Simulation summary

With PBE+D3(BJ), we obtain for a sheet of niobium molybdenum sulfide (NbMoS4) (space group #8) (2 layers thick) a cleavage energy of 0.62 J/m^2.
Measurements on AgBr (rock-salt, Fm-3m) find a static permittivity of 13.1 (at 1 MHz). With r2SCAN+D3(BJ), we obtain for B3 silver(I) bromide a static relative permittivity of 6.2.
With PBE, we obtain for the (11-20) facet of magnesium zinc oxide (Mg3ZnO4) (space group #166) (7.6 Å thin film) a surface energy per unit area of 1.93 J/m^2.
With SevenNet-0 (machine-learned potential), we obtain for potassium thallium titanium fluoride (KTlTiF6) (space group #156) a ΔH_f of -3.00 eV per atom.
Calculations on a sheet of hafnium zirconium selenide (Hf2ZrSe6) (space group #162) (3 layers thick) with PBE+D3(BJ) yield an electron affinity (EA) of 5.15 eV.
With PET-OMAD-S (machine-learned potential), we obtain for molybdenum diboride (space group #194) (remark: without LO-TO splitting) a highest phonon wavenumber at q = 0 (without LO–TO splitting) of 751 cm⁻¹.
With HSE06@PBE, we obtain for the (110) facet of tetragonal silver thiogallate (4.0 Å thin film) an electron affinity (EA) of 3.53 eV.
Calculations on Bi substituting for Te in Ga2TeSe (space group R3m) (under -1.2% of biaxial strain in the (0001) plane (on the ordered crystal's own axes), 25% Bi) with LDA (VWN) yield a computed E_gap (HOMO-LUMO) of 0.000 eV.
With PBEsol, we obtain for the (100) surface of Nb2Mo3 (space group C2/m) (6.5 Å film) a surface energy per unit area of 3.37 J/m^2.
With LDA, we obtain for a substitutional gallium impurity at the silicon site (Ga_Si) in GeSiN2O (space group #4) (site fraction 1/6) a total spin moment m_s of the cell of 0.997 μB and a largest on-site spin moment of 0.217 μB.
Calculations on a sheet of CdCl2-type cobalt(II) chloride (5 layers thick) with HSE03 yield an ionisation energy of 8.09 eV.
With PBEsol, we obtain for a sheet of As4Se3S3 (remark: doubtful: it includes the strain energy of another functional's geometry) a mixing enthalpy ΔH_mix with respect to As2Se3 and As2S3 in the same 2D structure of 2.262 meV per atom.
Calculations on C49 hafnium disilicide with r²SCAN yield a density of states within about 0.4 eV of the Fermi energy of 0.222 states/eV per atom.
With PBEsol, we obtain for the (001) surface of PdAu (space group P2/m) (4.6 Å film) a mean NN distance of 2.791 Å, a vertical distance between the film's topmost and bottommost nuclei of 2.387 Å and a minimum interatomic distance of 2.776 Å.
With PBEsol, we obtain for the (110) facet of zirconium tantalum carbide (ZrTaC2) (space group #123) (6.8 Å thin film) an electron work function of 3.36 eV.
Calculations on P substituting for Se in KMo3Se3 (space group P63/m) (1 in 12) with r²SCAN yield a cell parameter a of 9.192 Å, a c of 4.492 Å, a doped-site bond distance d_avg, averaged over the 4 nearest neighbours of 2.532 Å and a volumetric strain based on volume per atom of -0.321 %.